Simulation summary

Al3NAs2 (I-4m2)
functional: PBEsol
elastic constant C33: 109.9 GPa
elastic constant C44: 52.92 GPa
Poisson's ratio (Hill average): 0.290
Vickers hardness (empirical estimate): 7.021 GPa
longitudinal speed of sound in a polycrystal: 6.403 km/s
transverse speed of sound in a polycrystal: 3.485 km/s

scandium lead carbide Sc3PbC (Pm-3m)
functional: PBE
Poisson's ratio (Hill average): 0.187
longitudinal speed of sound in a polycrystal: 5.684 km/s
transverse speed of sound in a polycrystal: 3.528 km/s
elastic Debye temperature: 434.6 K

ordered Sr0.5Ca0.5Zr0.5Ti0.5O3 (P4/n), [110] axis strained uniaxially by +2.4%
functional: PBEsol
calculated band gap: 2.60 eV

ZrVSiGe (Pmm2), at 2.5 gigapascals
functional: PET-MAD-S 1.6 (machine-learned potential)
volume: 16.0 Å³/atom

zinc fluoride (Fm-3m)
functional: PET-OMAD-S (machine-learned potential)
remark: doubtful: the cell is unstable against strain in DFT
elastic constant C11: 270.1 GPa
elastic constant C12: 63.42 GPa
elastic constant C44: -3.36 GPa

barium lanthanum tantalum oxide Ba2LaTaO6 (R-3), biaxially strained by +3% in the (0001) plane
functional: PBE
volume: 17.2 Å³/atom

B3 hafnium nitride, biaxially strained by +2% in the (110) plane
functional: PET-MAD-S 1.6 (machine-learned potential)
energy relative to the unstrained cell: 11.30 meV/atom
mean in-plane stress, positive in tension: 5.957 GPa

ordered Mo0.5W0.5O2 (P-6m2)
functional: rev-vdW-DF2
volume: 11.5 Å³/atom

TaNbSb2 (C2)
functional: PET-OMat-S+D3(BJ) (machine-learned potential)
shear modulus (Hill average): 65.76 GPa
Young's modulus (Hill average): 171.0 GPa
Poisson's ratio (Hill average): 0.300
longitudinal speed of sound in a polycrystal: 4.723 km/s
transverse speed of sound in a polycrystal: 2.523 km/s
elastic Debye temperature: 305.1 K

MgCu2SiTe4 (I-4)
functional: PBE
calculated band gap: 0.38 eV

beryllium copper oxide BeCu4O6 (R-3m)
functional: PBEsol
spin polarisation near the Fermi level: -26.10 %

ordered CdS0.75Se0.25 (Pmm2)
functional: MACE-MPA-0 (machine-learned potential)
remark: without LO-TO splitting
highest zone-center phonon: 264 cm-1